Computed values

According to optB86b-vdW, ordered Sc0.5In0.5N in R-3m, No. 166 (+0.8% biaxial strain in the (0001) plane) has a calculated band-gap energy of 1.93 eV.
According to PBEsol, AlB2-type NbB2 (+0.8% biaxial strain in the (10-10) plane) has a lowest optical phonon frequency at Γ (imaginary shown as negative) of 417.8 cm-1.
According to GW (G0W0 from HSE06), NaAlSe2 in I-42d, No. 122 has a calculated lowest direct band-gap energy E_dir of 4.637 eV.
At the PBEsol level, Al4N3P in P-43m shows a G_Hill of 82.58 GPa, an E_VRH of 210.5 GPa, an elastic modulus C11 of 224.5 GPa, an elastic modulus C12 of 121.2 GPa, an elastic modulus C44 of 113.1 GPa and a Poisson's ratio (Hill) of 0.275.